Calculated properties

Crystal  Space group  System  Method  Remark  Result
GaSbP6  R3m  (11-20) surface, 18.2 Å film  DFT-r2SCAN  -  electronic density of states near the Fermi level (within about 0.2 eV) 0.189 states/eV per atom
Cr  Im-3m  (001) surface, 4.2 Å film  DFT-r2SCAN  doubtful  electronic density of states near the Fermi level (within about 0.2 eV) 0.807 states/eV per atom; spin polarisation in the vicinity of the Fermi level 68.80 %; highest spin magnetic moment among all atomic sites 3.207 μ_B
(010)-oriented TaVNbWO<sub>8</sub> surface  Imm2  10.2 Å film  WC  -  electronic density of states near the Fermi level (within about 0.2 eV) 0.524 states/eV per atom
(110)-oriented TiCrN<sub>2</sub> surface  P4/mmm  8.4 Å film  DFT (LDA)  -  electronic density of states near the Fermi level (within about 0.2 eV) 0.630 states/eV per atom; spin polarisation in the vicinity of the Fermi level 36.89 %; highest spin magnetic moment among all atomic sites 2.498 μ_B
hexagonal NbSi<sub>2</sub>  -  -  DFT-PBEsol  -  electronic density of states near the Fermi level (within about 0.2 eV) 0.390 states/eV per atom
RbHg2  Imma  (100) surface, 10.6 Å film  DFT-PBEsol  -  electronic density of states near the Fermi level (within about 0.2 eV) 0.530 states/eV per atom
W6C5  C2/m  (110) surface, 13.1 Å film  DFT-PBEsol  -  electronic density of states near the Fermi level (within about 0.2 eV) 0.391 states/eV per atom
(010)-oriented CoCuAl<sub>2</sub> surface  Pmc2<sub>1</sub>  10.2 Å film  vdW-DF-C09  -  electronic density of states near the Fermi level (within about 0.2 eV) 0.590 states/eV per atom
(110)-oriented L10 PtZn surface  -  10.2 Å film  revPBE  -  electronic density of states near the Fermi level (within about 0.2 eV) 0.335 states/eV per atom
(110)-oriented rock salt HfN surface  Fm-3m  12.7 Å film  DFT-PBEsol  -  electronic density of states near the Fermi level (within about 0.2 eV) 0.427 states/eV per atom
(110)-oriented B2 SiRu surface  -  8.2 Å film  DFT-r2SCAN  -  electronic density of states near the Fermi level (within about 0.2 eV) 0.380 states/eV per atom
(11-20)-oriented RhCo surface  P-6m2  6.5 Å film  vdW-DF-cx  -  electronic density of states near the Fermi level (within about 0.2 eV) 1.601 states/eV per atom; spin polarisation in the vicinity of the Fermi level -28.08 %; highest spin magnetic moment among all atomic sites 1.926 μ_B
TiZrNTe2  R3m  sheet, 1 layer  optB88-vdW  -  electronic density of states near the Fermi level (within about 0.2 eV) 0.406 states/eV per atom
CoNiGeSi  P2<sub>1</sub>  -  DFT-PBE  -  electronic density of states near the Fermi level (within about 0.2 eV) 0.445 states/eV per atom
Hf4CN  Cmmm  (010) surface, 11.4 Å film  DFT (LDA)  -  electronic density of states near the Fermi level (within about 0.2 eV) 0.761 states/eV per atom
(100)-oriented epsilon-Ag<sub>3</sub>Sn surface  Pmmn  9.8 Å film  LDA (VWN)  -  electronic density of states near the Fermi level (within about 0.2 eV) 0.278 states/eV per atom